Simulation summary

[DFT (LDA)] Cu3AsTe2Se2 (C2), ε_[001] = +2%, uniaxial: density of states within about 0.2 eV of the Fermi level = 0.411 states/eV per atom
[DFT-PBEsol] W2RuN (P-6m2): resistivity times mean free path, ρλ (mean over directions) = 10.53 10⁻¹⁶ Ω m², resistivity times mean free path, ρλ (in the basal plane) = 10.26 10⁻¹⁶ Ω m², resistivity times mean free path, ρλ (along c) = 11.11 10⁻¹⁶ Ω m², Poisson's ratio (Hill average) = 0.295, longitudinal speed of sound in a polycrystal = 6.010 km/s, transverse speed of sound in a polycrystal = 3.240 km/s
[PET-OMat-S (machine-learned potential)] Ni5Cu (P4/mmm): volume = 10.9 Å³/atom
[PBEsol+DMFT] Ta10VMo (C2/m): largest lasting moment of a d shell in the paramagnet = 0.612 μB, largest instantaneous moment of a d shell = 1.951 μB, mass enhancement of the quasiparticles = 1.097